Simulation summary

Calculations on CsHgN₃O₆ in R3 ((0001)-plane biaxial strain: -4.5%, cell clamped out of plane) with HSE06 hybrid DFT (remark: doubtful: two programs disagree under PBEsol) yield an electron band mass of 0.53 m_0.
Calculations on C₁₂H₈AuN₅O₃ in C2 with r²SCAN+D4+SOC yield an electron band mass of 3.95 m_0.
Calculations on LaScCu2O4 in P-3m1 with r2SCAN meta-GGA yield an electron band mass of 1.07 m_0.
With r²SCAN+D3(BJ), we obtain for Ga₇AlTe₂Se₆ in P3m1 (ε_[1-100] = -2%, uniaxial) an electron band mass of 0.42 m_0.
Calculations on Hf₂Sn₂S₇Se in P3m1 with rVV10 yield an electron band mass of 0.54 m_0.
Calculations on LiTiRhGe in F-43m (at the lattice parameters of LiHfRhGe) with TASK yield an electron band mass of 0.72 m_0.
With HSE06+D3, we obtain for C₁₄H₂₄Si₂ in C2/m (remark: doubtful: two programs disagree under rVV10) an electron band mass of 2.33 m_0.
Calculations on ZrMnO₄ in P2₁/c (under an applied pressure of 1.5 GPa) with GGA-PBEsol (remark: doubtful) yield an electron band mass of 0.65 m_0.
With mTASK, we obtain for Rb₂Na₃Br₅ in C2/m an electron band mass of 0.42 m_0.
Calculations on Li₂SnGeS₄ in Cm ((100) in-plane biaxial strain of -1%) with DFT-LDA yield an electron band mass of 0.44 m_0.
With r2SCAN meta-GGA, we obtain for KRb₃Li₄Te₄ in I4mm ((001) in-plane biaxial strain of -1%) an electron band mass of 0.26 m_0.
Calculations on ScHf₂NbO₈ in I-4m2 with AM05 yield an electron band mass of 1.09 m_0.
Calculations on B₅AlN₄P₂ in R3 with DFT-LDA yield an electron band mass of 0.77 m_0.
With SCAN, we obtain for BaPbCl₄ in P4/mmm an electron band mass of 0.46 m_0.
Calculations on Mg2PbZnTe4 in Cm with HSE06 hybrid DFT yield an electron band mass of 0.34 m_0.
Calculations on Na₄BaAs₂ in R-3m ((10-10) in-plane biaxial strain of +3%) with HLE16 yield an electron band mass of 0.18 m_0.
Calculations on C₈H₁₈P₂O₄ in C2/m with rVV10 (remark: doubtful) yield an electron band mass of 3.11 m_0.
Calculations on As2S2Se in R-3m (on the lattice of Sc2S2Se) with HSE06+D3(BJ) yield an electron band mass of 0.18 m_0.
With r2SCAN meta-GGA, we obtain for Cd₅BeS₃Se₃ in P3m1 an electron band mass of 0.15 m_0.
Calculations on K₃AuSn₄ in Pmmn with GGA-PBEsol yield an electron band mass of 0.31 m_0.
With GGA-PBEsol, we obtain for RbMgLiTe2 in I-4m2 an electron band mass of 0.20 m_0.
Calculations on COS in R3m (at 1.5 GPa) with rev-vdW-DF2 yield an electron band mass of 1.42 m_0.
With r2SCAN meta-GGA, we obtain for Cs₂CaPb₂Te₄ in C2/m an electron band mass of 0.32 m_0.
With r²SCAN+D3(BJ), we obtain for Bi₄Se₇S in Cm (ε_[010] = -2.4%, uniaxial) an electron band mass of 0.24 m_0.
With GGA-PBEsol, we obtain for KSnP in P63mc (remark: doubtful) an electron band mass of 0.31 m_0.
Calculations on InB₂N₃ in P6₃/m (under an applied pressure of 1 GPa) with rVV10 yield an electron band mass of 0.30 m_0.
With GGA-PBEsol, we obtain for Mg₃HgS₄ in P-43m an electron band mass of 0.20 m_0.
With r²SCAN+D3(BJ), we obtain for C₆H₄ClNO in P2₁ (remark: doubtful) an electron band mass of 4.09 m_0.
With SOGGA, we obtain for Mg₅ZnS₂Te₄ in P3m1 an electron band mass of 0.19 m_0.
With r2SCAN meta-GGA, we obtain for alpha-germanium selenide in Pnma (ε_[010] = -0.75%, uniaxial) an electron band mass of 0.25 m_0.
Calculations on NaBaHgBi in F-43m ((111) in-plane biaxial strain of +1.5%) with HSE06 hybrid DFT (remark: doubtful) yield an electron band mass of 0.33 m_0.
Calculations on C₁₀H₄Cl₂N₄Se₄ in P2₁/c (at the lattice parameters of C₁₀H₄Cl₂N₄S₄) with DFT-LDA yield an electron band mass of 0.79 m_0.